Task: estimate the r²SCAN result for V8MoWAl2 in I4/mmm.
Answer: volumetric mass density 7.363 g/cc, avg. NN distance rNN 2.586 angstrom, a-axis length 4.354 angstrom, lattice parameter c 17.64 angstrom, mean interatomic distance between molybdenum and its 14 nearest neighbouring atoms 2.814 angstrom and mean interatomic distance between tungsten and its 14 nearest neighbouring atoms 2.812 angstrom

Q: What does r²SCAN give for CuTi2As3 in P-4m2 (lattice parameters set to CuHf2As3 values)?
A: The DOS near EF (about ±0.2 eV) is 0.535 states/eV per atom.

Q: What does GGA-PBEsol give for AuYO2 in P63/mmc?
A: The cell volume per atom is 13.9 A^3/atom.

Task: estimate the r2SCAN+SOC result for Zr3NbCN3 in Amm2.
Answer: DOS near EF (about ±0.2 eV) 0.316 states/eV per atom

Q: What does DD-PBE0 give for ScBiSbInO6 in R3 (at a pressure of 8 GPa)?
A: The calculated electronic band gap is 3.88 eV.

Q: What does N12 give for NbPt3 in Pm-3m (lattice parameters set to NbCo3 values)?
A: The DOS near EF (about ±0.2 eV) is 0.966 states/eV per atom and the average Fermi velocity is 3.516 10⁵ m/s.

Q: What does r²SCAN give for Ti2Al5Ag in Amm2?
A: The volumetric mass density is 4.441 g/cc, the avg. NN distance rNN is 2.750 angstrom, the a-axis length is 4.670 angstrom, the b is 5.674 angstrom, the lattice parameter c is 9.553 angstrom and the mean interatomic distance between silver and its 12 nearest neighbouring atoms is 2.821 angstrom.

Task: estimate the OFR2 result for NbMo2Se2Te4 in P3m1.
Answer: DOS near EF (about ±0.2 eV) 0.526 states/eV per atom

Task: estimate the LDA result for CdHg2SeTe2 in P3m1.
Answer: cell volume per atom 31.5 A^3/atom

Task: estimate the HSE result for SrCaMgAsBi in Cmc21.
Answer: calculated Eg^dir 1.333 eV

Task: estimate the HISS result for LiPd2Au9 in P-3m1.
Answer: lowest optical-branch frequency at the BZ center (negative for an imaginary mode) 49.99 cm⁻¹

Q: What does GGA-PBEsol give for PbSe in P21/m (at a pressure of 1.5 GPa)?
A: The lowest optical-branch frequency at the BZ center (negative for an imaginary mode) is 30.37 cm⁻¹.